Calculated properties

| Crystal | Case | Functional | Separation of the hydrogen and carbon atoms between which the reaction forms a bond [Å] | MBO(H–C) for the bond formed during the reaction |
|---|---|---|---|---|
| product complex of the gas-phase protolysis Ru(MeCp)2 + HI → Ru(MeCp)I + MeCpH | singlet; MeCpH: 1-methylcyclopentadiene | ωB97X-D3(BJ) | 1.09 | 0.94 |